[r2SCAN meta-GGA] Y2Pt4Al3Ge in P-4m2, neutral Pt vacancy (site 1 of 3), 30-atom cell: mean outward shift of the defect site's first shell of neighbours = -0.187 Å, largest shift of a host atom = 0.198 Å
[r2SCAN meta-GGA] Bi4Au2Rh in C2/m, neutral Au_{Rh} defect, 28-atom cell: mean outward shift of the defect site's first shell of neighbours = 0.124 Å, largest shift of a host atom = 0.317 Å
[r2SCAN meta-GGA] PtIn5 in I4/mcm, neutral Pt vacancy, 24-atom cell: mean outward shift of the defect site's first shell of neighbours = -0.050 Å, largest shift of a host atom = 0.102 Å
[r2SCAN meta-GGA] MgBaS2O8 in R-3, neutral V_{Ba} defect, 48-atom cell: mean outward shift of the defect site's first shell of neighbours = 0.061 Å, largest shift of a host atom = 0.072 Å
[r2SCAN meta-GGA] Engel's salt (KMgH9C2O10), neutral V_{H} defect (site 1 of 5), 46-atom cell: mean outward shift of the defect site's first shell of neighbours = -0.016 Å, largest shift of a host atom = 0.097 Å
[r2SCAN meta-GGA] AuRh2Y5 in Fmmm, neutral Au_{Y} defect (4-fold site), 32-atom cell: mean outward shift of the defect site's first shell of neighbours = 0.060 Å, largest shift of a host atom = 0.235 Å
[r2SCAN meta-GGA] AlCu2Hf in P63/mmc, neutral V_{Cu} defect, 32-atom cell: mean outward shift of the defect site's first shell of neighbours = -0.040 Å, largest shift of a host atom = 0.188 Å
[r2SCAN meta-GGA] Ni3In7 in Im-3m, neutral In vacancy (4-fold site), 40-atom cell: mean outward shift of the defect site's first shell of neighbours = 0.090 Å, largest shift of a host atom = 0.283 Å